{"formula": "KNbO3", "sg": "No. 6", "case": "neutral lithium interstitial defect, 30-atom host supercell", "xc": "PBEsol", "theoretical energy gap between occupied and unoccupied states [eV]": 0.000}
{"formula": "NaVO2", "sg": "No. 12", "case": "neutral oxygen vacancy, 36-atom supercell under +1.5% (001) biaxial strain ({0001} of the parent hexagonal lattice)", "xc": "PBEsol", "remark": "not the ground state", "theoretical energy gap between occupied and unoccupied states [eV]": 0.000}
{"formula": "Bi6Te5Se", "sg": "P3m1", "case": "neutral Bi vacancy (site 6 of 6), 36-atom cell", "xc": "LDA", "remark": "doubtful: the moment doesn't fit the electron count, so bands are partly filled on this k-mesh", "theoretical energy gap between occupied and unoccupied states [eV]": 0.000}
{"formula": "Al2CO", "sg": "No. 46", "case": "chlorine at the oxygen position (site 2 of 2), 1 out of 8", "xc": "RPBE", "theoretical energy gap between occupied and unoccupied states [eV]": 0.000}
{"formula": "Ge4TeSe3", "sg": "No. 160", "case": "phosphorus at the tellurium position, 1 out of 4", "xc": "AM05", "theoretical energy gap between occupied and unoccupied states [eV]": 0.000}
{"formula": "Ge3Si", "sg": "P3m1", "case": "neutral Ge-on-Si antisite (site 1 of 3), 36-atom cell", "xc": "PBE", "theoretical energy gap between occupied and unoccupied states [eV]": 0.000}
{"formula": "GaAs", "sg": "R-3m", "case": "neutral Ga-on-As antisite, 28-atom cell", "xc": "LDA", "theoretical energy gap between occupied and unoccupied states [eV]": 0.000}
{"formula": "beta-InSe", "sg": "No. 194", "case": "bismuth at the selenium position, 1 out of 16", "xc": "LDA", "theoretical energy gap between occupied and unoccupied states [eV]": 0.000}
{"formula": "Na2SeO4", "sg": "No. 70", "case": "neutral native sodium interstitial, 28-atom host supercell", "xc": "HSEsol", "theoretical energy gap between occupied and unoccupied states [eV]": 1.988, "total spin magnetic moment of the cell [μ_B]": 1, "max. atomic spin moment ms [μ_B]": 0.298}
{"formula": "TaNb2P3", "sg": "Cm", "xc": "WC", "theoretical energy gap between occupied and unoccupied states [eV]": 0.000}
{"formula": "MoSSe", "sg": "No. 187", "case": "antimony at the selenium position (site 2 of 2), 1 out of 12", "xc": "GFN1-xTB (tight binding)", "remark": "doubtful: it relaxed to a cell whose proportions differ from the given one's by over 8%", "theoretical energy gap between occupied and unoccupied states [eV]": 0.000}
{"formula": "Ga5AlP3Sb3", "sg": "No. 156", "case": "neutral gallium vacancy (site 4 of 5), 36-atom host supercell", "xc": "HSE06", "remark": "doubtful: the step to a band edge, which was taken from another method's bands, may not hold here", "theoretical energy gap between occupied and unoccupied states [eV]": 0.000}